Calculated properties

Mg4TeS3 (Amm2) by GGA-PBEsol -> directionally averaged hole effective mass (harmonic mean) 0.545 m₀, frequency of the highest optical mode at Γ in the computed cell 357.9 cm-1
hafnium zirconium titanium telluride (HfZr2TiTe8) (P2/m), Sb(Te) center (next to 1 Ti and 2 Zr), substituted fraction x = 1/16 by r2SCAN+D3(BJ) -> a-axis lattice constant 6.632 Å, lattice constant b 7.861 Å, cell parameter along the c axis 6.799 Å, avg. dopant–NN distance (3 neighbors) 2.837 Å, per-atom volume change ΔV/V_0 -1.084 %